Calculated properties

Crystal  Space group  Method  Average Bader volume per K atom [Å^3]  Average Bader volume per Ag atom [Å^3]  Average Bader volume per Cu atom [Å^3]  Average Bader volume per Cl atom [Å^3]
K2AgCuCl4  Imma  r²SCAN+rVV10  20.6  22.9  17.3  31.3